Computed values

| Compound | Case | Method | Remark | Quadrupole coupling C_Q of ¹⁷O [MHz] |
|---|---|---|---|---|
| a-Ga-Zn-O (cation ratio Ga:Zn = 5:1) | O atom (bonded to 3 Ga; 2.97 Å from the defect) at an O vacancy (charge +2; the missing O was bonded to 3 Ga; nearest metals Ga at 2.3 Å, Ga at 2.3 Å, Ga at 2.9 Å, Ga at 3.0 Å and Zn at 3.3 Å) | HSE06 on r2SCAN geometries | such values missed their lab check; a learned potential made the glass; includes a lasting rearrangement of the glass; the sign means little, as η is near 1 | -4.57 |
| InGaZnO4 in the amorphous state | O atom (bonded to 1 In and 2 Ga; to 2 In and 2 Ga without the defect; 3.36 Å from the defect) at an O vacancy holding one H (charge -1; as H on metal; the missing O was bonded to 3 In and 1 Zn; nearest metals In at 1.7 Å, Zn at 1.7 Å, In at 2.1 Å, In at 2.5 Å and Ga at 3.6 Å) | LAK on r2SCAN geometries | such values missed their lab check; a learned potential made the glass; it may ionize in a larger cell; metals trap two of the electrons, and in HSE06 such forms are almost never as stable as charge +1 | -3.11 |
| amorphous In-Ga-Zn oxide (In:Ga:Zn = 3:1:1) | O atom (bonded to 1 In, 1 Ga and 1 Zn; 3.21 Å from the defect) at interstitial H (charge -1; as a hydroxyl; nearest metals In at 2.3 Å, Zn at 2.3 Å, Zn at 2.6 Å, In at 2.7 Å and In at 2.8 Å) | HSE06 on r2SCAN geometries | such values missed their lab check; a learned potential made the glass; it may ionize in a larger cell; metals trap two of the electrons, and in HSE06 such forms are almost never as stable as charge +1 | 5.14 |
| a-In–Ga–Zn–O with cation ratio In:Ga:Zn = 1:4:1 | O atom (bonded to 1 In and 2 Ga; 2.78 Å from the defect) at an O vacancy (charge +2; the missing O was bonded to 1 In and 2 Ga; nearest metals Ga at 2.1 Å, In at 2.1 Å, Ga at 2.6 Å, Ga at 3.0 Å and In at 3.5 Å) | HSE06 on r2SCAN geometries | such values missed their lab check; a learned potential made the glass | 4.70 |